Calculated properties

UppASD gives cubic perovskite KNiF3 (kelvin: 300) a maximum magnon frequency at room temperature of 9.8 THz, a maximum magnon frequency at 0 K of 14.6 THz and a Néel temperature by the dynamics' Monte Carlo of 340 K. In experiments on it, the Néel temperature is 246 K (perovskite, single crystal).